According to rev-vdW-DF2, the (110) surface of AgTaS3 [Cmcm] (6.6 Å film) has an electron affinity of 5.13 eV.